Simulation summary

Q: What does GAM give for Cu4ZnHgGe2S2Se6 (Cm, No. 8) (+3% (001) biaxial strain)?
A: The V/N is 24.8 A^3/atom.

Task: estimate the DFT-PBEsol result for cubic Laves phase YCo2 (Fd-3m) (+0.8% biaxial strain in the (111) plane).
Answer: DOS within ~0.2 eV of EF 1.313 states/eV per atom, spin polarization near the Fermi level -46.60 %, largest local magnetic moment (spin contribution) 1.067 μ_B, strain energy per atom 0.826 meV/atom and average in-plane stress (σxx + σyy)/2 (tensile > 0) 1.241 GPa

Q: What does DFT-HSE06 give for Rb2GeBr2I2 (I4/mmm, No. 139) (-1% (001) biaxial strain)?
A: The lattice strain perpendicular to the (001) planes is 0.465 %.

Experiment gives Au5Sn (R32) a band gap of 0 eV (a metal, no gap).
Q: What does WC give for Au5Sn (C2/m, No. 12)?
A: The calculated band gap Eg is 0.00 eV.

Task: estimate the DFT-HSE06 result for Cd4ZnSTeSe3 (C2) (+1.6% uniaxial strain along [010]).
Answer: calculated band gap Eg 1.47 eV

Q: What does DFT-PBEsol give for GdNiO2 (P4/mmm) (at 4 GPa)?
A: The DOS within ~0.2 eV of EF is 0.351 states/eV per atom, the mean Fermi speed is 4.406 10⁵ m/s, the spin polarization near the Fermi level is -7.01 % and the largest local magnetic moment (spin contribution) is 6.848 μ_B.

Q: What does rMGGAC give for Rb2CdGeO4 (I-4, No. 82) (remark: doubtful)?
A: The mh* (harmonic average over directions) is 4.111 m₀.

Task: estimate the r2SCAN+D3(BJ) result for C8H26Al2N4 (P-1, No. 2) (P = 1.5 GPa) (remark: doubtful: the cell isn't fully relaxed).
Answer: electron effective mass m* 1.05 m₀

Task: estimate the DFT-HSE06 result for Ta4Os2NiPdSn4 (I-4, No. 82) (+1.5% (001) biaxial strain).
Answer: unit-cell parameter a 6.231 angstrom, length of lattice vector c 12.11 angstrom, theoretical density 12.32 g/cm^3, ⟨dNN⟩ 2.621 angstrom, shortest Pd–neighbor distance in the first coordination shell 2.678 angstrom and longest Pd–X distance (X = first-shell neighbor) 2.722 angstrom

Q: What does DFT-HSE06 give for FePSe (P21/c) (-1.5% uniaxial strain along [001])?
A: The longest P–X distance (X = first-shell neighbor) is 2.319 angstrom and the mean lateral strain ε_lat is 0.222 %.

Task: estimate the HLE17 result for Li2Ba2AsBi (P-6m2, No. 187) (keeping the Li2Ba2SbBi lattice).
Answer: mh* (harmonic average over directions) 0.357 m₀

Q: What does DFT (LDA) give for C6Br8O4 (P-1, No. 2) (P = 3 GPa)?
A: The electron effective mass m* is 1.69 m₀.